Computed values

## orthorhombic As2 In1 K2 Li1 in No. 64, K vacancy (V$_{K}$), 8e (0.25, 0.18, 0.25), under optimal growth conditions for forming this defect
r2SCAN+rVV10 with HSE06 band edges results
formation energy with Fermi level at valence band top (charge 0): 0.92 eV
formation energy with Fermi level at valence band top (charge -1): 0.98 eV

## orthorhombic N1 O3 P1 Sr2 in No. 62, O vacancy (V$_{O}$), Wyckoff position 8d at (0.23, 0.53, 0.33), chemical potential limit that minimizes the defect formation energy
r2SCAN with HSE06 band edges results
remark: further charges may be stable
formation energy with Fermi level at valence band top (charge +2): -2.20 eV
formation energy with Fermi level at valence band top (charge +1): -0.85 eV
formation energy with Fermi level at valence band top (charge 0): 0.91 eV
formation energy with Fermi level at valence band top (charge -1): 5.90 eV
formation energy with Fermi level at valence band top (charge -2): 10.26 eV